Simulation summary

compound & space group & case & functional & remark & result \\
\hline
gaseous BCl2(acac) & - & name: (acetylacetonato)dichloroborane & binary-encounter-Bethe (BEB) theory on G0W0 levels//ωB97X-D3(BJ) & not checked against measurements & 12 eV total electron ionisation (EI) cross-section 0.785 Å²; 15 eV total electron ionisation (EI) cross-section 3.07 Å²; 20 eV total electron ionisation (EI) cross-section 8.05 Å²; 30 eV total electron ionisation (EI) cross-section 15.6 Å²; 50 eV total electron ionisation (EI) cross-section 22.0 Å²; 70 eV total electron ionisation (EI) cross-section 23.5 Å² \\
oxidative attack of aqueous HO$_2$⁻ on the Ge–Si bond of the Ge(OH)F$_2$–SiH$_3$ cluster model of SiGe & - & 3 further explicit waters, etchant at 1 mol/L, multistep oxidation & ωB97M-V/SMD//B3LYP-D4 & this method missed its lab check; ωB97M-V's barriers for Ge and SiGe are far above those from measured etch rates & electronic part (gas phase) of the Gibbs activation barrier at 25 °C 127.9 kJ/mol; implicit-solvent correction to the activation free energy at 25 °C -34.1 kJ/mol; zero-point energy contribution to the Gibbs free energy of activation at 25 °C -8.8 kJ/mol; thermal correction to ΔH‡ at 25 °C (ZPE not included) 1.3 kJ/mol; activation entropy term −TΔS‡ at 25 °C -1.8 kJ/mol \\
4H-SiC & P63mc & P on C's site next to P on Si's site, 4H polytype, charge 0, Cs symmetry & PBEsol at r²SCAN's lattice & - & average distance between the defect P atom and 3 neighboring C atoms 1.813 Å \\
a-In–Ga–Zn–O with cation ratio In:Ga:Zn = 1:4:1 & - & O atom (bonded to 3 Ga; 3.44 Å from the defect) at interstitial H (charge -1; as H on metal; nearest metals Zn at 1.7 Å, Zn at 1.7 Å, Ga at 2.6 Å, Ga at 3.1 Å and In at 3.3 Å) & HSE06 on r²SCAN geometries & such values missed their lab check; a learned potential made the glass; usually not the lowest form at this charge & ¹⁷O C_Q 6.41 MHz \\
Langmuir-Hinshelwood step hfac* + N$_2$H$_4$* → Hhfac* + NH$_2$NH* on Ir(100) & - & Hhfac: hexafluoroacetylacetone (enol), hfac: hexafluoroacetylacetonate & harmonic transition-state theory on rev-vdW-DF2 & this method missed its lab check on barriers & log10 of the forward rate constant in s⁻¹ at 200 °C, per site at unit coverages 9.9; log10 of the forward rate constant in s⁻¹ at 300 °C, per site at unit coverages 10.3; log10 of the forward rate constant in s⁻¹ at 400 °C, per site at unit coverages 10.6; log10 of the site-normalized backward rate constant in s⁻¹ at unit coverages, 300 °C 8.6 \\
fluorinated monoclinic HfO$_2$(001) surface with 7.6 bridging F atoms per nm² & - & surface F atom (bonded to Hf; 0.9 Å above the adsorbate-free surface's top heavy atom) beside reacted F2 (split into 2 × F (on Hf)), coverage 0.95 per nm² & r²SCAN on r²SCAN+rVV10 geometries & one of several forms of this termination; the surface is metastable, as it has a lower form; other products may be lower & ground-state QTAIM charge of F -0.66 e; F Bader charge (core-hole state, incl. hole charge) 0.06 e \\
hafnon (hafnium silicate) & - & (Vac$_{\mathrm{O}}$ + Y$_{\mathrm{Hf}}$) complex, charge 0, spin 1/2, about Cs symmetry, nucleus: O with 1 Si at 1.62 Å and 2 Hf at 2.22 to 2.24 Å, 1.62 Å from the atom with the most spin & PBEsol on HSE06 geometries & this charge is never the stable one & a$_{iso}$(¹⁷O) -51.8 MHz; uniaxial hyperfine constant b of the oxygen-17 nucleus (A∥ = a + 2b) -13.6 MHz; C$_Q$(¹⁷O) 3.39 MHz; site spin magnetisation (Voronoi-cell integration) 0.088 electrons \\
Zn$_2$SnO$_4$ (P$_{4122}$) with Al at 3.1×10²¹ cm⁻³ on 12.5% of Zn sites & - & periodic array of neutral dopants, site beside 6 O, at the undoped r2SCAN lattice, no spin-orbit coupling & LAK on r²SCAN geometries & the same calculation in HSE06 missed its lab check & computed carrier-induced bandgap shift at matched electron density (undoped host, uniform neutralising background) -0.020 eV; optical gap widening in a charged cell of the undoped host with as many extra electrons and a uniform positive background 1.897 eV; conductivity effective mass of the undoped host with an equal electron concentration in jellium 0.571 mₑ; intraband plasma frequency of the pure host at equal electron doping with a homogeneous neutralizing background 2.73 eV \\